When initially bare tetragonal SrTiO3(001), SrO-ended, after adsorbing 7.4 HCl per nm² (1.21 nm² cell) is calculated with r2SCAN+rVV10 (remark: a rebuilt layer, which a real surface needn't reach), the mean Bader charge before the modification (surface Sr bonded to 2 Cl of the added atoms) is 1.61 e, the mean Bader charge after the modification (surface Sr bonded to 2 Cl of the added atoms) is 1.63 e, the mean length of the intact back bonds to O before the modification (surface Sr bonded to 2 Cl of the added atoms) is 2.668 Å and the mean length of the intact back bonds to O after the modification (surface Sr bonded to 2 Cl of the added atoms) is 2.663 Å.
When AlN(0001), with OH on three in four of the top Al atoms and H2O on the rest, after adsorbing 6.0 HF per nm² (1.00 nm² cell) is calculated with r2SCAN+rVV10 (remark: a rebuilt layer, which a real surface needn't reach; the polar slab has an unscreened field; the starting surface has a lower form), the mean Bader charge before the modification (surface Al bonded to 1 F of the added atoms) is 2.52 e, the mean Bader charge after the modification (surface Al bonded to 1 F of the added atoms) is 2.53 e, the mean length of the intact back bonds to N before the modification (surface Al bonded to 1 F of the added atoms) is 1.900 Å and the mean length of the intact back bonds to N after the modification (surface Al bonded to 1 F of the added atoms) is 1.883 Å.
When S adsorbed on clean ZrN(100), coverage 14.3 nm⁻² (0.84 nm^2 surface supercell) is calculated with r2SCAN+rVV10 (remark: a rebuilt layer, which a real surface needn't reach; its electronic state is in doubt; the slab may be too thin), the mean Bader charge before the modification (lifted surface Zr bonded to 4 S of the added atoms) is 1.99 e, the mean Bader charge after the modification (lifted surface Zr bonded to 4 S of the added atoms) is 2.22 e, the mean length of the intact back bonds to N before the modification (lifted surface Zr bonded to 4 S of the added atoms) is 2.293 Å and the mean length of the intact back bonds to N after the modification (lifted surface Zr bonded to 4 S of the added atoms) is 2.098 Å.
When initially bare α-MoO₃(010) with 0.8 × 10¹⁴ O atoms/cm² each replaced by 2 Cl (1.29 nm^2 surface supercell) is calculated with r2SCAN+rVV10 (remark: a rebuilt layer, which a real surface needn't reach; the slab may be too thin), the mean Bader charge before the modification (surface Mo bonded to 1 Cl of the added atoms) is 2.80 e, the mean Bader charge after the modification (surface Mo bonded to 1 Cl of the added atoms) is 2.68 e, the mean length of the intact back bonds to O before the modification (surface Mo bonded to 1 Cl of the added atoms) is 1.953 Å and the mean length of the intact back bonds to O after the modification (surface Mo bonded to 1 Cl of the added atoms) is 1.947 Å.
We ran r2SCAN+rVV10 on Cl adsorbed on clean GaAs(110), coverage 11.8 nm⁻² (1.35 nm^2 surface supercell) (remark: a rebuilt layer, which a real surface needn't reach) and found that its mean Bader charge before the modification (surface As bonded to 1 Cl of the added atoms) is -0.63 e and its mean Bader charge after the modification (surface As bonded to 1 Cl of the added atoms) is 0.62 e.
We ran r2SCAN+rVV10 on fluorinated anatase TiO2(101), with 5.2 terminal F and 5.2 bridging F per nm², after adsorbing 3.4 HF per nm² (1.16 nm^2 surface supercell) (remark: a rebuilt layer, which a real surface needn't reach) and found that its mean Bader charge before the modification (surface O bonded to 1 H of the added atoms) is -1.18 e, its mean Bader charge after the modification (surface O bonded to 1 H of the added atoms) is -1.22 e, its mean length of the intact back bonds to Ti before the modification (surface O bonded to 1 H of the added atoms) is 1.963 Å and its mean length of the intact back bonds to Ti after the modification (surface O bonded to 1 H of the added atoms) is 1.968 Å.
We ran r2SCAN+rVV10 on initially bare InP(110), after adsorbing 5.4 Br per nm² (1.47 nm² cell) (remark: a rebuilt layer, which a real surface needn't reach) and found that its mean Bader charge before the modification (surface In bonded to 1 Br of the added atoms) is 0.90 e, its mean Bader charge after the modification (surface In bonded to 1 Br of the added atoms) is 1.08 e, its mean length of the intact back bonds to P before the modification (surface In bonded to 1 Br of the added atoms) is 2.533 Å and its mean length of the intact back bonds to P after the modification (surface In bonded to 1 Br of the added atoms) is 2.558 Å.
We ran r2SCAN+rVV10 on diamond(100)-2×1 with two H per dimer (one per atom) and an adsorbed HCl coverage of 4.0 nm⁻² (1.01 nm^2 surface supercell) (remark: a rebuilt layer, which a real surface needn't reach) and found that its mean Bader charge before the modification (surface C bonded to 1 H of the added atoms) is 0.01 e, its mean Bader charge after the modification (surface C bonded to 1 H of the added atoms) is 0.03 e, its mean length of the intact back bonds to C before the modification (surface C bonded to 1 H of the added atoms) is 1.538 Å and its mean length of the intact back bonds to C after the modification (surface C bonded to 1 H of the added atoms) is 1.529 Å.
When GaN(0001) with every outermost Ga singly capped (NH₂:NH₃ = 3:1), following NH₂ → Br ligand exchange at 8.6 nm⁻² (1.05 nm^2 surface supercell) is calculated with r2SCAN+rVV10 (remark: a rebuilt layer, which a real surface needn't reach; the polar slab has an unscreened field), the mean Bader charge before the modification (surface Ga bonded to 1 Br of the added atoms) is 1.68 e, the mean Bader charge after the modification (surface Ga bonded to 1 Br of the added atoms) is 1.61 e, the mean length of the intact back bonds to N before the modification (surface Ga bonded to 1 Br of the added atoms) is 1.940 Å and the mean length of the intact back bonds to N after the modification (surface Ga bonded to 1 Br of the added atoms) is 1.940 Å.
We ran r2SCAN+rVV10 on the β-Si₃N₄(0001) surface with OH and NH densities of 6.0 and 6.0 per nm², after 5.3 HF per nm² were adsorbed (1.50 nm^2 surface supercell) (remark: a rebuilt layer, which a real surface needn't reach; the starting surface has a lower form) and found that its mean Bader charge before the modification (surface N bonded to 1 H of the added atoms) is -2.41 e, its mean Bader charge after the modification (surface N bonded to 1 H of the added atoms) is -2.02 e, its mean length of the intact back bonds to Si before the modification (surface N bonded to 1 H of the added atoms) is 1.726 Å and its mean length of the intact back bonds to Si after the modification (surface N bonded to 1 H of the added atoms) is 1.695 Å.
We ran r2SCAN+rVV10 on initially bare α-quartz SiO2(0001), closed by siloxane bridges, after replacing 3.5 O per nm² by S (1.44 nm^2 surface supercell) and found that its mean Bader charge before the modification (lifted surface Si bonded to 2 S of the added atoms) is 3.35 e, its mean Bader charge after the modification (lifted surface Si bonded to 2 S of the added atoms) is 3.09 e, its mean length of the intact back bonds to O before the modification (lifted surface Si bonded to 2 S of the added atoms) is 1.607 Å and its mean length of the intact back bonds to O after the modification (lifted surface Si bonded to 2 S of the added atoms) is 1.624 Å.
We ran r2SCAN+rVV10 on fluorinated rutile GeO2(110), with 5.6 terminal F and 5.6 bridging F per nm², after replacing 0.9 O per nm² by 2 F each (1.07 nm² cell) (remark: a rebuilt layer, which a real surface needn't reach; sensitive to the slab's thickness) and found that its mean Bader charge before the modification (lifted surface Ge bonded to 1 F of the added atoms) is 2.65 e, its mean Bader charge after the modification (lifted surface Ge bonded to 1 F of the added atoms) is 2.65 e, its mean length of the intact back bonds to F, O before the modification (lifted surface Ge bonded to 1 F of the added atoms) is 1.872 Å and its mean length of the intact back bonds to F, O after the modification (lifted surface Ge bonded to 1 F of the added atoms) is 1.848 Å.